Simulation summary

- Al2AsSb (Cm), neutral As-site vacancy (site 2 of 2), 32-atom supercell: DFT (PBE) (remark: doubtful) total magnetic moment per cell 0.333 μB, highest spin moment of any atom 0.020 μB
- MoCrS2Se2 (P3m1), I substituting for Se (next to 3 Mo), 12.5% I: DFT (PBE) (remark: doubtful: the moment doesn't fit the electron count, so bands are partly filled on this k-mesh) total magnetic moment per cell 0.678 μB, highest spin moment of any atom 0.162 μB